DFT results

When CdPbSTe [No. 160] (in the CdHgSTe lattice) is calculated with PBE, the mean distance to the closest neighbouring atom is 2.601 Å and the ⟨d⟩ from the Pb site to its 4 NNs is 2.791 Å.
We ran EAM (force field) on Pd$_2$Au [No. 71] (+2.25% [100]/[010] shear strain) and found that its lowest zone-center optical phonon frequency (negative if imaginary) is 88.29 cm^-1.